Calculated properties

Be4GeTe5 [P3m1] by r2SCAN+rVV10 -> shear modulus G 37 GPa, Young's modulus of elasticity 91 GPa
LiBeN [P2_1/c] by vdW-DF3-opt2 -> net magnetic moment μ 0.00 Bohr magnetons per atom
HoCo3B2 [P6/mmm] by r²SCAN -> mass density 9.48 g/cc, ΔE vs. competing phases 17 meV atom⁻¹, DOS at the Fermi level 0.32 per eV per atom
Y4Sb3Te5 [P-42m] by r2SCAN+rVV10 -> net magnetic moment μ 0.00 Bohr magnetons per atom
pyrite-type magnesium ditelluride [Pa-3] by r2SCAN+rVV10 -> E_f -0.71 eV/atom
WAlP2S [P-3m1] by rev-vdW-DF2 -> net magnetic moment μ 0.00 Bohr magnetons per atom
CaTaN2 [P6_3/mmc] by r²SCAN (remark: the magnetic order is undecided) -> net magnetic moment μ 0.15 Bohr magnetons per atom
LiBO2 (lithium metaborate) [I-42d] by G₀W₀@r2SCAN -> theoretical minimum direct band gap (G0W0+SOC) 10.92 eV, theoretical difference between the direct and fundamental band gaps (G0W0+SOC) 0.09 eV